DFT results

When the reaction SiH2I2* → SiH2I* + I* on Si-terminated tetragonal WSi2(112) precovered with 9.6 CO per nm² (1.24 nm² cell) is calculated with r2SCAN+rVV10//rev-vdW-DF2 (remark: not checked against measurements; the surface itself rearranges; the layer rearranges into a lower form than its reference; an adsorbed state may be short-lived; the layer has a lower arrangement that the search missed; the search may have missed a lower arrangement of the layer; may include a further rebuilding of the surface; the layer is metastable), the reaction energy with each species adsorbed separately is -1.85 eV.